When tetragonal Pb7Si (space group P-4m2, no. 115) is calculated with GGA-PBEsol, the calculated band gap is 0.00 eV. We ran HSE on hexagonal LaHgPb (space group P6_3mc, no. 186) and found that its calculated band gap is 0.00 eV. When monoclinic Ta2CdBr6 (space group C2/m, no. 12) is calculated with SOGGA, the calculated band gap is 0.00 eV. We ran evGW0@r2SCAN on hexagonal ordered GaTe0.5S0.5 (space group P-6m2, no. 187) (P3m1 configuration, 0% heteroatomic pairs) and found that its calculated band gap is 1.73 eV. We ran HSE on monoclinic Pt2PN3 (space group P2_1, no. 4) and found that its calculated band gap is 1.00 eV. When Ba2BiBr (space group R-3m) (on the lattice of Ba2BiI) is calculated with r²SCAN, the calculated band gap is 1.31 eV. We ran DD-r2SCANH on monoclinic C10H8N2Se2 (space group P2_1/c, no. 14) and found that its calculated band gap is 4.11 eV. We ran HSE12s on L12 lanthanum tristannide and found that its calculated band gap is 0.00 eV. Experiment gives LaSn3 (Pm-3m) a band gap of 0 eV (a metal, no gap). We ran r2SCAN+rVV10 on tetragonal Ag2CoSnS4 (space group I-4, no. 82) and found that its calculated band gap is 0.96 eV. We ran SCAN+rVV10 on trigonal InGaWO6 (space group P-31c, no. 163) (-1.5% strain along [0001], no Poisson relaxation) and found that its calculated band gap is 3.10 eV. We ran optB88-vdW on tetragonal Fe4Ga (space group I4/m, no. 87) and found that its calculated band gap is 0.00 eV. When tetragonal La2FeGaC (space group P4/mmm, no. 123) (in the Sc2FeGaC lattice) is calculated with HISS, the calculated band gap is 0.00 eV.